Computed values

Calculations on interstitial Cl in amorphous In-Ga-Zn oxide (In:Ga:Zn = 2:3:1) (charge -1, as a chloride ion, with Cl bonded to Zn at 2.39 Å, In at 2.92 Å) with r²SCAN (remark: a learned potential made the glass) yield a harmonic frequency of the defect's highest localized mode with the host clamped of 217 cm⁻¹ and a Bader charge of that Cl of -0.69 e. Calculations on Hf(Si) in HfSi (Pnma) with PBEsol + dilute-defect thermodynamics (remark: not checked against measurements) yield an effective defect formation energy in the stoichiometric compound at low temperature of 5.10 eV. Calculations on TiBr2 (P-3m1) with rev-vdW-DF2 (remark: has imaginary modes; open d shells are described poorly without a U) yield a minimum Br-Ti distance of 2.622 Å. With HSE06+D3(BJ)//r²SCAN+rVV10, we obtain for Sb6 cluster adsorbed on the clean (-111) surface of monoclinic HfO2 (without surface reaction) (remark: the same calculation in r2SCAN+rVV10 missed its lab check; a larger cell may hold a lower, longer shape; the flat form isn't level) an energy of the heaped or upright form less the flat-lying form of -0.86 eV. With PBEsol + Boltzmann transport with a constant relaxation time, we obtain for NbRh (P4/mmm) (r2SCAN-relaxed structure) (remark: the same calculation in r2SCAN missed its lab check on Hall coefficients for a constant mean free path; the lattice has imaginary phonons at 295 K in one or more functionals) a normal Hall coefficient at 295 K (low field along a, negative for n-type conduction) of 1.42 ×10⁻¹⁰ m³/C, an ordinary Hall coefficient R_0 in the low-field limit (T = 295 K, H ∥ c, negative for electrons) of 0.954 ×10⁻¹⁰ m³/C and a direction-averaged ordinary low-field Hall coefficient R_H at 295 K (negative for electrons) of 1.27 ×10⁻¹⁰ m³/C. With r²SCAN, we obtain for an In atom (bonded to 5 O; 2.85 Å from the defect) at interstitial H (charge +1; as a hydroxyl; nearest metals Zn at 2.5 Å, In at 2.6 Å, In at 2.9 Å, In at 3.1 Å and Ga at 3.2 Å) in a-InGaZnO (In:Ga:Zn = 4:2:3) (remark: such values missed their lab check, which had only other elements; a learned potential made the glass) a ¹¹⁵In NMR quadrupolar coupling parameter C_Q of -98 MHz and an asymmetry parameter η of the electric field gradient tensor of 0.62. With rev-vdW-DF2, we obtain for Ti(CH3CH(CH3)O)(CH3C(CH3)O) adsorbed on Si/Ti-terminated Ti5Si3(0001) (remark: the program warned about an electronic state) a Bader charge on the adsorbate (net) of -0.48 e, a ΔΦ upon adsorption (1 adsorbate per 1.44 nm²) of -1.05 eV and a harmonic ν_max of the adsorbate of 3036 cm⁻¹. Calculations on interstitial F next to interstitial H in α-quartz SiO2 (P3221) (net spin 1 μB at charge +1 and 0 μB at charge 0, in a metastable form at charge 0) with HSE (remark: from an extrapolated curve; such values missed their lab check) yield a reorganisation energy λ for q = +1, starting at the q = 0 equilibrium geometry of 1.62 eV and a Huang–Rhys factor S for relaxation in charge state +1 from the geometry of charge state 0 of 31. With r²SCAN, we obtain for an O atom (bonded to 1 Ga and 2 Zn; 2.82 Å from the defect) at an O vacancy holding one H (charge +1; as H on metal; the missing O was bonded to 3 In and 1 Zn; nearest metals Zn at 1.9 Å, In at 2.0 Å, In at 2.4 Å, In at 2.4 Å and Ga at 3.5 Å) in amorphous InGaZnO4 (remark: such values missed their lab check; a learned potential made the glass) a ¹⁷O quadrupolar coupling constant C_Q of 5.64 MHz and an asymmetry parameter η of the electric field gradient tensor of 0.56. Calculations on the reaction N-H* + HfI4 → N-HfI3* + HI on a-Si3N4 with 4.3 NH2/nm² and 4.3 NH/nm² (A = 1.16 nm², P = 10 Pa) with transition-state theory on optB88-vdW//r²SCAN+rVV10 (remark: not checked against measurements; its edge-sharing tetrahedra may be unusually reactive; one patch of a glass that a learned potential made; other bonds change too; the adsorbed by-product has given its proton to another atom; the slab has a lower form) yield an E_A (Arrhenius) for volatile product desorption at 250 °C of 0.81 eV and a log10 of the rate coefficient for desorption of the gaseous product in s⁻¹ at 250 °C of 8.1. With optB86b-vdW, we obtain for a heterostructure of monolayer MoSe2 on polar monolayer CuBiP2Se6 (2×2 MoSe2 on the Cu side of a 1×1 polar layer strained to match, P toward MoSe2) (remark: not checked against measurements) an interlayer cohesive energy of 21.18 meV Å⁻², a vertical distance between the nearest atomic planes of adjacent layers of 3.300 Å and a ΔV (vacuum above minus vacuum below) of 0.305 V. Calculations on SiClF3(ads) → SiF3(ads) + Cl(ads) on C54-TiSi2(131) (Si/Ti termination, a < b < c) with RPBE//rev-vdW-DF2 (remark: not checked against measurements) yield an energy change of the surface reaction, each species adsorbed on its own of -1.58 eV.